Calculations on the V$_{2}$Zr$_{3}$Si$_{3}$C(21-30) surface in P6$_{3}$/mcm with r2SCAN meta-GGA yield a workfunction of 4.55 eV.
With r2SCAN+rVV10, we obtain for the (100) surface of LiVIr2 in Fm-3m a workfunction of 3.54 eV.
Calculations on the Cr3Si-type PtMo$_{3}$(211) surface with r2SCAN meta-GGA yield a workfunction of 4.44 eV.
With r2SCAN+rVV10, we obtain for the Cs$_{2}$C$_{14}$As$_{3}$(001) surface in P-1 a workfunction of 3.63 eV.
Calculations on the RhMg$_{2}$Te$_{3}$(10-10) surface in P6$_{3}$/mmc with r2SCAN meta-GGA yield a workfunction of 4.73 eV.
With r2SCAN meta-GGA, we obtain for the AlOsRu$_{6}$Ti$_{6}$(14-50) surface in R-3 a workfunction of 4.62 eV.
Calculations on the AlPt$_{7}$(103) surface in P4/mbm with r2SCAN meta-GGA yield a workfunction of 5.40 eV.
Calculations on the Al$_{3}$La(11-24) surface in P6$_{3}$/mmc with r2SCAN meta-GGA yield a workfunction of 3.48 eV.